Computed values

According to r²SCAN, GdCuGe24Si32BP5 (P1, No. 1) has a G of 57 GPa and a Young modulus of 140 GPa.
At the r²SCAN+rVV10 level, HfGeSe3(0001) (R-3, No. 148) shows an E_surf of 0.23 J/m2.
At the HSE06 level, InAl3BN5 (P21) shows a net magnetization of 0.00 μ_B/atom.
At the r²SCAN level, CrGa4 (Im-3m, No. 229) shows a compression modulus of 101 GPa.